When the reaction AlI3* → AlI2* + I* on Al-terminated θ-CuAl2(001) precovered with 2.2 acac per nm² (1.83 nm² cell, acac: acetylacetonate) is calculated with optB88-vdW//rev-vdW-DF2 (remark: the same calculation in rev-vdW-DF2 missed its lab check on clean surfaces' barriers; the layer rearranges into a higher form than its reference, and a lower one may exist; the layer has a lower arrangement that the search missed; the surface itself rearranges), the forward barrier E_a,fwd, referenced to the adsorbed reactant is 0.21 eV.
When the reaction Co(tmeda)Cl2* → Co(CH3N(CH2)CH2CH2N(CH3)CH3)Cl2* + H* on Si-terminated CoSi2(111) precovered with 6.1 I per nm² (1.49 nm² cell, tmeda: tetramethylethylenediamine) is calculated with optB88-vdW//rev-vdW-DF2 (remark: the same calculation in rev-vdW-DF2 missed its lab check on clean surfaces' barriers; an adsorbed state may be short-lived; the layer rearranges into a higher form than its reference, and a lower one may exist; the search may have missed a lower arrangement of the layer; the barrier may be too low, as DFT didn't follow the whole path), the forward barrier E_a,fwd, referenced to the adsorbed reactant is 1.36 eV.